Relaxed structures from a DFT study of W(CO)6 adsorbed on bare Ti(0001)

They can include metastable forms and reference structures, such as a clean host or a free molecule. Learned potentials proposed many of the starting structures, and made any amorphous part.

A slab (C6O6Ti64W, net moment 12.1 μB), relaxed in r2SCAN+rVV10 with the first 32 atoms held:
77
Lattice="11.7103 0 0 -5.8552 10.1414 0 0 0 28" pbc="T T F"
Ti 0 1.69 5
Ti 2.928 1.69 5
Ti 5.855 1.69 5
Ti 8.783 1.69 5
Ti -1.464 4.226 5
Ti 1.464 4.226 5
Ti 4.391 4.226 5
Ti 7.319 4.226 5
Ti -2.928 6.761 5
Ti 0 6.761 5
Ti 2.928 6.761 5
Ti 5.855 6.761 5
Ti -4.391 9.296 5
Ti -1.464 9.296 5
Ti 1.464 9.296 5
Ti 4.391 9.296 5
Ti 1.464 0.845 7.313
Ti 4.391 0.845 7.313
Ti 7.319 0.845 7.313
Ti 10.246 0.845 7.313
Ti 0 3.381 7.313
Ti 2.928 3.381 7.313
Ti 5.855 3.381 7.313
Ti 8.783 3.381 7.313
Ti -1.464 5.916 7.313
Ti 1.464 5.916 7.313
Ti 4.391 5.916 7.313
Ti 7.319 5.916 7.313
Ti -2.928 8.451 7.313
Ti 0 8.451 7.313
Ti 2.928 8.451 7.313
Ti 5.855 8.451 7.313
Ti 1.445 4.241 9.613
Ti 4.436 4.264 9.613
Ti 3.048 6.786 9.604
Ti 2.969 1.528 9.684
Ti 8.817 1.646 9.745
Ti 7.284 4.201 9.702
Ti -2.921 6.73 9.701
Ti -0.09 6.819 9.668
Ti 5.797 1.704 9.794
Ti 0.024 1.827 9.775
Ti -1.422 4.283 9.766
Ti 5.809 6.824 9.784
Ti 1.45 9.165 9.767
Ti -4.5 9.268 9.789
Ti -1.395 9.316 9.785
Ti 4.444 9.429 9.922
Ti 2.839 3.177 11.792
Ti 8.758 3.405 11.845
Ti 7.362 5.909 11.847
Ti 1.513 6.133 11.802
Ti 7.392 0.782 11.861
Ti -2.986 8.503 11.854
Ti 1.392 0.893 11.978
Ti 5.887 3.365 12.005
Ti -1.491 6.007 12.045
Ti 2.973 8.449 11.981
Ti 4.397 0.852 12.076
Ti 10.417 1.137 12.136
Ti 4.441 5.683 12.136
Ti -0.033 8.464 12.104
Ti 0.016 3.701 12.203
Ti 5.737 8.305 12.172
O 4.439 2.56 13.141
C 4.208 3.939 13.241
C 2.927 6.662 13.216
O -0.025 6.808 13.214
C 1.493 2.666 13.254
C 0.208 5.431 13.282
O 4.171 7.402 13.283
O 0.258 1.954 13.364
W 2.251 4.691 13.972
C 3.494 5.304 15.429
C 1.036 4.103 15.474
O 4.215 5.679 16.24
O 0.332 3.741 16.305

A slab (C6O6Ti64W, net moment 9.2 μB), relaxed in rev-vdW-DF2 with the first 32 atoms held:
77
Lattice="11.6682 0 0 -5.8341 10.1049 0 0 0 27.8992" pbc="T T F"
Ti 0 1.684 4.982
Ti 2.917 1.684 4.982
Ti 5.834 1.684 4.982
Ti 8.751 1.684 4.982
Ti -1.459 4.211 4.982
Ti 1.459 4.211 4.982
Ti 4.375 4.211 4.982
Ti 7.293 4.211 4.982
Ti -2.917 6.737 4.982
Ti 0 6.737 4.982
Ti 2.917 6.737 4.982
Ti 5.834 6.737 4.982
Ti -4.375 9.262 4.982
Ti -1.459 9.262 4.982
Ti 1.459 9.262 4.982
Ti 4.375 9.262 4.982
Ti 1.459 0.842 7.287
Ti 4.375 0.842 7.287
Ti 7.293 0.842 7.287
Ti 10.209 0.842 7.287
Ti 0 3.369 7.287
Ti 2.918 3.369 7.287
Ti 5.834 3.369 7.287
Ti 8.751 3.369 7.287
Ti -1.459 5.895 7.287
Ti 1.459 5.895 7.287
Ti 4.375 5.895 7.287
Ti 7.293 5.895 7.287
Ti -2.917 8.421 7.287
Ti 0 8.421 7.287
Ti 2.918 8.421 7.287
Ti 5.834 8.421 7.287
Ti 1.415 4.247 9.547
Ti 2.943 1.51 9.604
Ti 7.247 4.197 9.621
Ti 4.409 4.257 9.55
Ti -2.926 6.678 9.603
Ti -0.119 6.814 9.604
Ti 3.034 6.784 9.551
Ti 5.749 1.703 9.694
Ti 8.781 1.65 9.712
Ti 0.021 1.833 9.718
Ti -1.426 4.268 9.675
Ti 5.796 6.8 9.719
Ti 1.429 9.145 9.704
Ti -4.499 9.222 9.697
Ti -1.39 9.292 9.703
Ti 4.431 9.396 9.821
Ti 2.816 3.159 11.701
Ti 1.522 6.133 11.728
Ti -2.962 8.429 11.725
Ti 7.338 0.814 11.786
Ti 8.733 3.439 11.773
Ti 7.359 5.894 11.775
Ti 1.383 0.852 11.904
Ti 5.885 3.356 11.901
Ti 2.965 8.449 11.899
Ti 4.41 0.836 11.993
Ti 4.421 5.665 12.036
Ti -1.491 5.993 11.976
Ti 10.377 1.107 12.075
Ti 0.01 3.695 12.116
Ti 5.722 8.305 12.084
Ti -0.029 8.47 12.076
O 4.442 2.54 13.068
C 1.486 2.649 13.179
C 4.205 3.919 13.152
C 0.215 5.414 13.219
C 2.929 6.654 13.159
O -0.032 6.793 13.168
O 4.18 7.389 13.198
O 0.251 1.937 13.29
W 2.255 4.673 13.9
C 1.055 4.062 15.417
C 3.525 5.258 15.359
O 4.261 5.616 16.176
O 0.364 3.686 16.264

A slab (C6O6Ti64W, net moment 2.3 μB), relaxed in vdW-DF2 with the first 32 atoms held:
77
Lattice="11.8977 0 0 -5.9488 10.3037 0 0 0 28.448" pbc="T T F"
Ti 0 1.717 5.08
Ti 2.975 1.717 5.08
Ti 5.949 1.717 5.08
Ti 8.924 1.717 5.08
Ti -1.487 4.294 5.08
Ti 1.487 4.294 5.08
Ti 4.461 4.294 5.08
Ti 7.436 4.294 5.08
Ti -2.975 6.869 5.08
Ti 0 6.869 5.08
Ti 2.975 6.869 5.08
Ti 5.949 6.869 5.08
Ti -4.461 9.445 5.08
Ti -1.487 9.445 5.08
Ti 1.487 9.445 5.08
Ti 4.461 9.445 5.08
Ti 1.487 0.859 7.43
Ti 4.461 0.859 7.43
Ti 7.436 0.859 7.43
Ti 10.41 0.859 7.43
Ti 0 3.435 7.43
Ti 2.975 3.435 7.43
Ti 5.949 3.435 7.43
Ti 8.924 3.435 7.43
Ti -1.487 6.011 7.43
Ti 1.487 6.011 7.43
Ti 4.461 6.011 7.43
Ti 7.436 6.011 7.43
Ti -2.975 8.586 7.43
Ti 0 8.586 7.43
Ti 2.975 8.586 7.43
Ti 5.949 8.586 7.43
Ti 1.447 4.326 9.743
Ti 4.487 4.334 9.743
Ti 3.097 6.919 9.739
Ti 3.005 1.554 9.802
Ti 7.397 4.287 9.805
Ti -2.976 6.827 9.794
Ti -0.106 6.937 9.782
Ti 5.88 1.723 9.89
Ti 8.952 1.682 9.898
Ti 0.018 1.857 9.901
Ti -1.457 4.346 9.87
Ti 5.918 6.918 9.903
Ti 1.464 9.329 9.894
Ti -4.576 9.403 9.875
Ti -1.424 9.467 9.898
Ti 4.516 9.572 10.014
Ti 7.491 0.824 12.032
Ti 2.846 3.228 11.965
Ti 8.891 3.5 12.006
Ti 7.512 6.009 12.007
Ti 1.571 6.247 11.967
Ti -3.037 8.611 11.972
Ti 1.405 0.849 12.135
Ti 6.012 3.423 12.128
Ti 3.024 8.631 12.147
Ti 4.495 0.855 12.226
Ti -1.538 6.106 12.197
Ti 10.556 1.13 12.304
Ti 4.533 5.772 12.284
Ti 5.85 8.472 12.299
Ti -0.026 8.652 12.297
Ti 0 3.787 12.367
O 4.542 2.599 13.323
C 1.487 2.689 13.424
C 4.292 3.998 13.408
C 3 6.781 13.408
O -0.049 6.935 13.4
O 4.28 7.541 13.442
O 0.236 1.973 13.54
C 0.214 5.536 13.467
W 2.316 4.79 14.221
C 3.612 5.376 15.709
C 1.101 4.18 15.782
O 4.344 5.73 16.533
O 0.417 3.82 16.643
